First-principles data

formula & system & functional & remark & result \\
\hline
Ru(0001), with a quarter layer of O in hcp hollows (2×2) & surface Ru atom (bonded to H and 9 Ru; 1.2 Å below the adsorbate-free surface's top heavy atom; one of 2 alike) beside reacted GaEt3 (split into C4H10Ga (on Ru) and C2H5 (on Ru)), coverage 0.99 per nm² & RPBE ΔSCF on r2SCAN+rVV10 geometries & its lab check passed, but had no case like this; other products may be lower & Ru 3d5/2 BE (vs. E$_{F}$, one-point calibration to experiment) 279.59 eV; binding energy offset of the ruthenium 3d5/2 photoemission peak from the substrate's own peak -0.40 eV \\
bare RuAl(110) & surface Ru atom (bonded to 6 Al and 4 Ru, and to S of the adsorbate; 0.1 Å above the adsorbate-free surface's top heavy atom; one of 2 alike) beside intact adsorbed H2S, coverage 1.00 per nm² & RPBE ΔSCF on r2SCAN+rVV10 geometries & its lab check passed, but had no case like this; its calibration, in a metal, may not carry over; at best metastable, as a reacted form is lower & Ru 3d5/2 BE (vs. E$_{F}$, one-point calibration to experiment) 278.86 eV \\